Task: estimate the DFT-r2SCAN result for Heusler LiPd₂Si.
Answer: enthalpy of formation -0.68 eV atom⁻¹

Q: What does DFT-HSE06 give for tetragonal TaV₂O₆ (P4₁, No. 76) (temperature: 300) (remark: without scattering by spins)?
A: The largest principal value of the lattice thermal conductivity tensor at room temperature (HSE06, phonon BTE) is 5.22 W/m·K, the directionally averaged lattice thermal conductivity κL of the isotopically pure crystal at room temperature from the HSE06 phonon BTE is 4.94 W/m·K, the phonon thermal conductivity along a at room temperature from the BTE with HSE06 force constants is 4.77 W/m·K, the κL along b at room temperature (BTE, HSE06) is 4.77 W/m·K and the lattice part of the thermal conductivity parallel to c at room temperature (Boltzmann transport theory, HSE06 hybrid DFT) is 5.22 W/m·K.

Task: estimate the DFT-PBEsol result for orthorhombic Pd₂PtCdIn₂ (Pmc2₁, No. 26).
Answer: crystallographic density Dx 12.20 g cm⁻³, energy relative to the most stable decomposition products 25 meV per atom and total DOS at the Fermi energy 0.36 per eV per atom

Q: What does r2SCAN+U with independent particles and r2SCAN+U's gap, at 589 nm give for LaMoO3 (Pnma)?
A: The optical birefringence at λ = 589 nm (provided ħω is below the direct bandgap) is 0.045 and the refractive index at 589 nm (for photon energies below the direct gap) is 2.39.

Q: What does DFT-r2SCAN give for a (110)-oriented surface of cubic RaAu (Pm3̄m, No. 221)?
A: The surface energy γ is 0.43 J/m2.

Task: estimate the r2SCAN+D4 result for trigonal Ge(SeO₄)₂ (P3̄, No. 147) (window: 120 400).
Answer: phonon frequency ω of the strongest Raman-active mode with 120 < ω < 400 cm⁻¹ 365 cm^-1, dS/dΩ of the strongest Raman line within 120–400 cm⁻¹ 222.5 10⁻⁹ per cm and steradian, total Raman dS/dΩ (non-LO modes, 120–400 cm⁻¹) 454.5 10⁻⁹ per cm and steradian, peak area of the strongest Raman mode in the 120–400 cm⁻¹ region normalized to the area of the entire spectrum 21 % and maximum phonon frequency ω_max at the Gamma point (no NAC) 1058 cm^-1

Q: What does DFT-r2SCAN give for TaW4SiB2 (I4/mcm) (remark: with spin-orbit coupling)?
A: The energy relative to the most stable decomposition products is 31 meV per atom.

Task: estimate the DFT-HSE06 result for rhombohedral Ti₂Nb₃Co₄CuGe₅ (R3m, No. 160).
Answer: calculated bandgap 1.20 eV